DFT results

compound, symmetry, system, theory, remark, result
monoclinic KAlTeSe, C2/c, -, HSE06 hybrid DFT, -, computed minimum direct band gap 3.47 eV; computed electronic band gap Eg with SOC included 3.28 eV
monoclinic Ca2FeGaO6, P2_1/c, -, r²SCAN+rVV10, -, average volume per atom 10 Å3/atom
triclinic Y11AgNb3ReO28(01-1) surface, P1, -, r2SCAN meta-GGA, -, surface energy per unit area 0.9 J/m²
trigonal Sc3Sb3N2, P-3m1, -, r2SCAN meta-GGA, -, density ρ 5.89 g/cm^3; cohesion energy 4.86 eV atom⁻¹; DOS(EF) 0.222 per eV per atom
SrHf20Se12, R-3m, -, r2SCAN meta-GGA, -, shear modulus of elasticity 69 GPa; modulus of elasticity 173 GPa
hexagonal UCo3B2, P6/mmm, -, r2SCAN meta-GGA, -, net magnetization 0.3 μB/atom
orthorhombic Li5Mg2Cd2ZnTe5Br5, Pmm2, Se-on-Br substitution, "r²SCAN, against HSE06's band edges", -, acceptor transition level of the dopant relative to the valence-band maximum 0.20 eV; ionisation energy of the defect's deepest level with respect to the closer band edge 0.20 eV
tetragonal Pt2Si, -, slab: large, r2SCAN meta-GGA, −0.58 eV on another face, DFT-r2SCAN adsorption energy of atomic hydrogen -0.10 eV
monoclinic Ba2ZnGaAsO3, P2_1/c, -, r2SCAN meta-GGA, -, density ρ 6.02 g/cm^3; decomposition energy (negative if stable) 1 meV per atom; cohesion energy 4.51 eV atom⁻¹
CuSe2, Pa-3, -, r2SCAN meta-GGA, -, density ρ 6.38 g/cm^3; decomposition energy (negative if stable) 9 meV per atom; cohesion energy 3.11 eV atom⁻¹; DOS(EF) 0.57 per eV per atom
rhombohedral Fe6Ga, R-3m, -, r2SCAN meta-GGA, -, bulk elastic modulus 171 GPa
monoclinic Ni(N2)(NO3)2(110) surface, Pc, -, r²SCAN+U+rVV10, -, surface energy per unit area 0.3 J/m²